crystal	symmetry	case	theory	remark	result	experimental value
strontium orthogermanate (Sr2GeO4)	Ama2	-	HSE06	-	calculated smallest direct gap 4.976 eV; structural energy difference relative to the P21/c form 50.24 meV/atom	-
Mg2Y2AgAu3	I4mm	-	PBEsol	-	longitudinal sound velocity vl (polycrystalline) 3.625 km/s; transverse acoustic velocity vT in polycrystalline form 1.837 km/s; elastic-constant Debye temperature TD 225.6 K	-
Sc2GeTe	R3m	-	PBEsol	-	lowest optical phonon frequency at Γ (imaginary shown as negative) 115.5 cm^-1; ρph(300 K) in the ab plane 34.67 μΩ cm; e-ph resistivity at 300 K (I ∥ c) 28.84 μΩ cm; e-ph coupling constant 0.173; electronic mean free path ℓ at 300 K 12.51 nm	-
Sn2WS5Se	P3m1	-	r²SCAN+rVV10	-	ρ 5.583 g/cm3; mean nearest-neighbour distance 2.532 Å; lattice parameter a 3.562 Å; lattice parameter c 17.88 Å; ⟨d⟩ from the W site to its 6 NNs 2.473 Å	-
MgTl2SiSe4	I-42m	-	r²SCAN	-	heat of formation -0.8 eV/atom	-
Cu3Zn	P4/mmm	-	r²SCAN+SOC	-	calculated band gap 0.0 eV	-
tetragonal manganese mononitride	-	uniaxial [110] strain of -1.5%	r²SCAN+rVV10	-	density of electronic states g(E) within roughly 0.4 eV on either side of the Fermi level 0.300 states/eV per atom; largest atomic spin magnetic moment 3.407 μ_B; E_strained − E_unstrained 1.845 meV/atom; uniaxial stress (tension positive) -4.735 GPa	unstrained MnN (θ, tetragonally distorted rocksalt, I4/mmm): ordered moment 3.3 μB (for Mn, 298 K, neutron powder diffraction)
Ta3Cu	P4/mmm	-	OFR2	-	V/N 16 Å^3/atom	-
Cu3VS2Te2	Cmm2	-	r²SCAN	-	G_VRH 24.65 GPa; modulus of elasticity (Hill average) 61.65 GPa; polycrystalline Poisson's ratio ν (Hill average) 0.251; longitudinal sound velocity vl (polycrystalline) 3.780 km/s; transverse acoustic velocity vT in polycrystalline form 2.181 km/s	-
LaYPd2O5	Pm	-	r²SCAN	-	average distance between La and its 8 nearest neighbours 2.529 Å; average distance between Y and its 8 nearest neighbours 2.465 Å	-
Ba5SSe4	Immm	-	PBEsol	-	transverse acoustic velocity vT in polycrystalline form 2.163 km/s; elastic-constant Debye temperature TD 220.2 K	-
Rb2SCl6	Fm-3m	on the lattice of Rb2SeCl6	PBEsol	-	static dielectric constant 9	-
Fr2BaCl4	I4/mmm	lattice fixed to that of Fr2PbCl4	HISS	without LO-TO splitting	ω_max(Γ) 305 cm^-1	-
LaAlSe2	Pm	-	DD-r²SCANH	-	calculated band gap 0.8 eV	-
In4Al3Sb4As3	R3m	-	MACE-MPA-0 (machine-learned potential)	-	heat of formation -0.2 eV/atom	-
TiRh2In	P4/mmm	-	r²SCAN+rVV10	-	heat of formation -0.7 eV/atom	-